| formula | case | theory | remark | segregation energy from a substitutional site in bulk HfO2 (negative if bound) [eV] |
|---|---|---|---|---|
| Zr-substituted Hf site at the (-111) twin boundary of monoclinic-phase HfO2 | replacing Hf 1.8 Å from the boundary plane, charge state of 0, 1.32 nm² of boundary per solute | r2SCAN meta-GGA | not checked against measurements | -0.04 |